{"formula": "dissociation of adsorbed SiBrCl into SiBr* and Cl* on Si-terminated t-WSi2(112) (tetragonal)", "xc": "rev-vdW-DF2", "remark": "not checked against measurements", "reaction energy at infinite separation of the adsorbed species [eV]": -0.28}
{"formula": "a-InGaZnO4", "case": "Ga atom (bonded to 4 O; 2.98 Å from the defect) at an O vacancy (charge +2; the missing O was bonded to 3 In and 1 Zn; nearest metals In at 2.1 Å, Zn at 2.2 Å, In at 2.4 Å, In at 2.9 Å and Ga at 3.0 Å)", "xc": "LAK on r²SCAN geometries", "remark": "such values missed their lab check; a learned potential made the glass", "C_Q(⁷¹Ga) [MHz]": -14.3}
{"formula": "β-Si3N4", "sg": "P63/m", "case": "Se on N's site, in its lowest form at each charge", "xc": "r2SCAN", "remark": "a doubtful state; not checked against measurements", "relaxation volume of the defect with charge -1, electron chemical potential at the VBM [Å^3]": 13.4, "charge-state -1 relaxation volume, Fermi level pinned to the conduction band edge [Å^3]": 11.1, "slope of defect formation energy vs. (001) biaxial tensile strain, charge state -1, Fermi level at VBM [meV/%]": -481, "dE_f/dε for uniaxial stress ∥ [100] (ε > 0 in tension, q = -1, E_F = E_VBM, min. over orientations) [meV/%]": -205, "max. dE_f/dε over orientations (uniaxial stress ∥ [100], tensile ε > 0, q = -1, E_F = E_VBM) [meV/%]": -81}
{"formula": "amorphous HfO2 between Ti3AlC(001) electrodes", "case": "added Al atom (bonded to 1 O at 1.87 Å, 1 C at 2.07 Å and 1 Al at 2.83 Å; in the electrode's outer plane) at Al on Ti's site (in the electrode's outer plane) in a stack", "xc": "PBEsol ΔSCF on r²SCAN geometries", "remark": "atoms' shifts narrowly missed their lab check; one small model of the interface; the stack's own moments are left out; the frozen core made Al's shifts 12% off in test molecules", "Al 2p binding energy shift with respect to the average peak position within the electrode without the defect [eV]": 1.42, "Al 2p ΔBE (initial-state part, ref. mean BE inside the electrode without the defect) [eV]": 1.30, "final-state shift ΔE_final(Al 2p) from the defect-free electrode-interior average [eV]": 0.12}
{"formula": "the gas-phase dissociative ionization e⁻ + Ru(CO)(PH3) → Ru(PH3) + CO⁺ + 2 e⁻", "xc": "ωB97M-V//ωB97X-D3(BJ)", "remark": "not checked against measurements; a ground state's spin is unsure; a species has a lower, rearranged form", "0 K thermochemical limit for the reaction [eV]": 16.08}
{"formula": "C", "sg": "Fd-3m", "case": "Au migration by the interstitial mechanism, path: the lowest for long-range travel, charge -1", "xc": "r2SCAN", "migration energy barrier [eV]": 7.60}
{"formula": "Zn substituting for one Al atom at a depth of 4.2 Å in Al/Ni-terminated NiAl(110)", "xc": "rev-vdW-DF2", "remark": "this method missed its lab check on pure metals", "E_f(Zn_Al) with respect to solid Zn and Al [eV]": 0.77}
{"formula": "hydroxylated monoclinic ZrO2 (-111) surface with a bridging OH density of 4.5 nm⁻²", "case": "reaction O-H* + MoCl5 → O-MoCl4* + HCl, 1.33 nm² cell, gas at 10 Pa", "xc": "transition-state theory on HSE06-D3(BJ)//r²SCAN+rVV10", "remark": "r2SCAN+rVV10 missed its lab check on sticking probabilities; a lower path may exist; includes a rearrangement of the surface; with estimated vibrations", "Arrhenius activation energy E_a with the adsorbed state as initial state, T = 250 °C [eV]": 1.33, "common logarithm of the forward reaction rate coefficient (per second, from the adsorbed state) at 250 °C": 0.1}